Simulation summary

tetragonal Tl4GeBi2S (I-42m, No. 121) by DFT (PBEsol) (remark: without LO-TO splitting) => highest phonon wavenumber at q = 0 (without LO–TO splitting) 178 cm^-1
rhombohedral Zn3InGaO6 (R3m, No. 160) by GAM => E_f -1.4 eV/atom
tetragonal ZrSc7Sn4 (I-42m, No. 121) by PET-OMat-S (machine-learned potential) => volume per atom 24 A^3/atom
rhombohedral Mg2HgZn2O5 (R3m, No. 160) by HSEsol+SOC => calculated bandgap energy 1.2 eV
monoclinic Nb2Ti2CN3 (Pm, No. 6) by r2SCAN meta-GGA (remark: doubtful) => electrical resistivity at 300 K 107 micro-ohm cm
monoclinic TiNiSi4 (C2/m, No. 12) by HSEsol+SOC => calculated bandgap energy 0.0 eV
orthorhombic InAlB2Sb3P (Pmm2, No. 25) by r2SCAN meta-GGA => mean bond length at the Sb site for 2-fold coordination 2.396 Å
rock-salt TiC (Fm-3m), +1.5% uniaxial strain along [110], other dimensions held by HSE06 hybrid DFT (remark: without LO-TO splitting) => highest phonon wavenumber at q = 0 (without LO–TO splitting) 522 cm^-1
trigonal Bi4As2Se3 (P-3m1, No. 164) by rVV10 => volume per atom 29 A^3/atom
tetragonal Pt3Ni2Au (P4/mmm, No. 123) by PBEsol+SOC => electronic DOS in a window of about ±0.2 eV centered on the Fermi energy 1.329 states/eV per atom, largest on-site spin moment 0.585 Bohr magnetons, magnitude of the largest atomic orbital magnetic moment 0.073 Bohr magnetons
tetragonal Y4ZnSi3 (P4/mmm, No. 123), in the Y4ZnGa3 lattice by LDA (VWN) => electronic DOS in a window of about ±0.2 eV centered on the Fermi energy 0.816 states/eV per atom
trigonal LiNaAg2Se2 (P-3m1, No. 164) by DFT-LDA => calculated bandgap energy 0.0 eV
La3AlS (Pm-3m) by MACE-MPA-0 (machine-learned potential) => volume per atom 33 A^3/atom
rhombohedral MgCN2 (R-3m, No. 166), under biaxial strain of -2% in the (0001) plane by evGW@r²SCAN => calculated minimum vertical band gap 7.618 eV
In3Al2P3N2 (R3m) by DFT (PBEsol) => elastic stiffness coefficient c44 30.80 GPa, ν (Hill average) 0.361, Vickers hardness predicted by an empirical model 4.108 GPa, v_L (polycrystal) 5.259 km/s, v_t (polycrystal) 2.451 km/s, Debye temperature (elastic) 307.7 K
orthorhombic CaMgLa2 (Pmm2, No. 25) by HSEsol (remark: doubtful: it relaxed to a cell whose proportions differ from the given one's by over 8%) => electronic DOS in a window of about ±0.2 eV centered on the Fermi energy 1.038 states/eV per atom, ⟨v_F⟩ 3.297 10⁵ m/s